formula	space group	theory	result
rhombohedral Zr2Ti2Ru	R-3m	r²SCAN	density 6.821 g/cm^3; mean NN distance 2.685 angstrom; cell parameter a 4.674 angstrom; unit cell dimension c 14.64 angstrom; mean distance between the zirconium site and the 14 closest atoms 3.087 angstrom
monoclinic In2ZnSiN4	Pm	r²SCAN	density 5.996 g/cm^3; mean NN distance 1.895 angstrom; cell parameter a 5.392 angstrom; lattice parameter b 3.241 angstrom; unit cell dimension c 6.009 angstrom; conventional-cell β 90.86 degrees
tetragonal MnNiCu2	I-4m2	r²SCAN	density 8.475 g/cm^3; mean NN distance 2.548 angstrom; cell parameter a 3.634 angstrom; unit cell dimension c 7.143 angstrom; mean distance between the manganese site and the 12 closest atoms 2.555 angstrom
NaAgCl6	R-3	r²SCAN	density 2.878 g/cm^3; mean NN distance 2.435 angstrom; cell parameter a 6.168 angstrom; unit cell dimension c 18.05 angstrom; average first-shell bond length around the Cl site 2.368 angstrom